With r2SCAN, we obtain for Ca2CoGa4Ge2 (calcium cobalt gallium germanide) in I4/mmm an enthalpy of formation of -0.45 eV/atom.
Calculations on Sr2HgS3 (strontium mercury sulfide) in C2/m with HSE06 yield an enthalpy of formation of -1.61 eV/atom.
Calculations on LiIrAuIn4 intermetallic in P4/mmm with PBE yield an enthalpy of formation of -0.29 eV/atom.
With r2SCAN+rVV10, we obtain for NaAg5As (sodium silver arsenide) in P4/nmm an enthalpy of formation of -0.10 eV/atom.
With HSE06, we obtain for KCuO (potassium copper oxide) in Pnma an enthalpy of formation of -0.99 eV/atom.
Calculations on LaMgNiIn3 intermetallic in Cmcm with r2SCAN yield an enthalpy of formation of -0.47 eV/atom.
With r2SCAN+rVV10, we obtain for MgCd3Se4 in P-43m an enthalpy of formation of -0.91 eV/atom.
Calculations on BiInO3 (bismuth indium oxide) in Pna21 with HSE06 yield an enthalpy of formation of -1.33 eV/atom.